monoclinic Cs2AgNbSe4 in #15, substitutional I on the Se site (I_Se), 1 in 16
functional: DD-r²SCANH
theoretical gap between the highest occupied and lowest unoccupied levels: 2.176 eV
total spin moment per cell: 1 Bohr magnetons
largest local spin magnetic moment μ_spin: 0.752 Bohr magnetons